First-principles data

* zincblende InP (F-43m, No. 216), O atom occupying a P lattice site, defect charge -1, concentration 1e20 cm⁻³, carrier-phonon scattering not included: HSE06 (partly with r²SCAN force constants) + T-matrix and Boltzmann transport (remark: the same calculation in r2SCAN missed its lab check on dopants that give free carriers; the defect's scattering is probably a little low; from a small supercell, whose images affect the defect strongly) suppression of the phonon thermal conductivity at 300 K 58 %, excess thermal resistivity at 300 K 19 m K/kW